According to r2SCAN, Au4AgIn (C2/m) (-1.6% strain applied along the [001] axis) has a lattice parameter along the a axis of 4.987 angstrom, a unit-cell edge length b of 9.156 angstrom, a lattice parameter c of 4.911 angstrom, a crystal density of 15.51 g/cm³, a mean nearest-neighbor separation of 2.885 angstrom and a min. Ag–1NN distance of 2.883 angstrom.
Measurements on Co2MnAl (Fm-3m) find a saturation moment per atom of 1 μB. At the r2SCAN level, Co2MnAl (P4/mmm) shows a magnetic moment per atom of 1.02 Bohr magnetons per atom.
At the PBEsol level, Ge3Se2Te (C2/c) shows a formation enthalpy of -0.17 eV atom⁻¹.
At the MS1 level, TiTaNbIr (F-43m) ((001) in-plane biaxial strain of -1.5%) shows a computed E_gap of 0.00 eV.